DFT (PBEsol) gives the B step (close-packed, with a triangular microfacet) on the (111) surface of Al (space group Fm-3m) (unreconstructed, one layer high) (remark: the same calculation in r2SCAN+rVV10 missed its lab check) a step formation energy per length (extrapolated to an isolated step from terraces 5.7 to 15.6 Å wide) of 93.1 meV/Å.

DFT (PBEsol) gives the surface step with line direction [1-11] on the (110) plane of cubic wolfram (space group Im-3m) (unreconstructed, monatomic height) (remark: the same calculation in r2SCAN+rVV10 missed its lab check) a step formation energy per length (extrapolated to an isolated step from terraces 6.4 to 14.2 Å wide) of 203.3 meV/Å.

LDA on rescaled PBEsol geometries predicts that the surface step with line direction [-12-10] on the (10-10) plane of hexagonal ruthenium metal (space group P63/mmc) (unreconstructed, monatomic height) (remark: the same calculation in r2SCAN+rVV10 missed its lab check) has a step formation energy per length (extrapolated to an isolated step from terraces 8.5 to 16.9 Å wide) of 101.6 meV/Å.